First-principles data

compound; symmetry; method; result
Ni7Co; R-3m; DFT-r2SCAN; "density 9.151 g/cm³; mean distance to the nearest neighbour 2.394 Å; lattice constant a 3.922 Å; lattice constant c 19.20 Å; mean distance from the Ni site to its 8 nearest neighbours 2.401 Å"
Ca2Sc2O5; P4/mmm; DFT-HSE06; "density 3.391 g/cm³; mean distance to the nearest neighbour 2.150 Å; lattice constant a 4.007 Å; lattice constant c 7.625 Å; mean distance from the Ca site to its first shell of neighbours 2.791 Å"
HgNa2SiSe3Te; Cm; DFT-PBEsol; "density 4.885 g/cm³; mean distance to the nearest neighbour 2.512 Å; lattice constant a 8.179 Å; lattice constant b 8.113 Å; lattice constant c 6.981 Å; β of the conventional cell 110.3 °"
Nb7W6O30; P3; DFT-r2SCAN; "density 6.560 g/cm³; mean distance to the nearest neighbour 1.917 Å; lattice constant a 5.337 Å; lattice constant c 22.91 Å"